Simulation summary

Bi3Se4 [R-3m]
functional: optB86b-vdW
crystallographic density Dx: 7.72 g/cm^3
energy relative to competing phases: 53 meV/atom
DOS at the Fermi level: 0.37 per eV per atom

AsNaSi3 [R3m]
functional: r²SCAN
volume: 21.7 Å3/atom